NaAg(NO3)2 [R-3] was studied in r2SCAN+rVV10, where its computed bandgap equals 2.39 eV.

K2NaH3 [P-3m1] (start: r²SCAN) was studied in GW (G0W0@r2SCAN), where its computed bandgap equals 6.17 eV.

Within DFT-HSE06, K2Pd3Te4 [R-3m] is found to have a computed bandgap of 0.80 eV.

Within an optimally tuned hybrid with spin-orbit coupling, Cs2PoO3 [P21/c] is found to have a computed bandgap of 5.25 eV.

KGeP [P63mc] (start: r²SCAN) was studied in GW (G0W0@r2SCAN), where its computed bandgap equals 1.67 eV.

Within DFT-HSE06, NiPt3S4 [Cmmm] is found to have a computed bandgap of 1.36 eV.

Within DFT-r2SCAN, Sc2ZrO5 [P-1] is found to have a computed bandgap of 4.33 eV.

Within DD-r2SCANH with spin-orbit coupling, RbCuO [Cmcm] is found to have a computed bandgap of 3.20 eV.

InSnSeCl [Pmn21] was studied in optB86b-vdW, where its computed bandgap equals 0.77 eV.

Sr2SnSiO6 [Fm-3m] was studied in DFT-r2SCAN, where its computed bandgap equals 2.69 eV.

Rb2BeTiO4 [Cc] was studied in DFT-HSE06, where its computed bandgap equals 5.97 eV.

Within r2SCAN+rVV10, NaMg2GeN2 [P21/m] is found to have a computed bandgap of 0.00 eV.